compound, symmetry, system, functional, remark, result
4H-silicon carbide, -, Mg at the Si position paired with Mg at the Si position (MgSi–MgSi), HSE06 hybrid DFT, Mg_Si–Mg_Si can rearrange into a lower defect, transition level ε(2-/3-) measured from the VBM 1.44 eV; transition level ε(2-/3-) measured down from the CBM 1.70 eV
bixbyite indium(III) oxide, Ia3̄, F interstitial paired with Mg at the In position (Fᵢ–Mg_In), PBE0, Mg_In–F_i can rearrange into a lower defect; F_i can rearrange into a lower defect, binding energy for Mg_In′ + Fᵢ× ⇌ (Mg_In–Fᵢ)′ (positive = bound) 0.40 eV; binding energy for Mg_In′ + Fᵢ′ ⇌ (Mg_In–Fᵢ)′′ (positive = bound) -0.30 eV